Calculated properties

With r²SCAN, we obtain for the ordered Ag2Se2.5S0.5 (201) surface (space group Pmmn) a surface energy per unit area of 0.25 J m-2.